We ran DFT-r2SCAN on MgAg6Ga2 (No. 12) and found that its volume is 17.1 Å³/atom.

When Ca3Mg3In8 (No. 71) is calculated with DFT-r2SCAN, the volume is 25.9 Å³/atom.